First-principles data

Task: estimate the r²SCAN result for Mn2WGe (Pmmm).
Answer: V/N 14 Å³/atom